We ran r²SCAN on monoclinic zinc nickel cobalt selenide Zn₂Ni₃Co₂Se₇ [C2] and found that its site magnetic moment (max.) is 2.16 Bohr magnetons, its saturation magnetic polarisation J_s is 0.00 T and its energy gain of the FM state over the most stable alternative spin configuration is -139.4 meV per magnetic atom.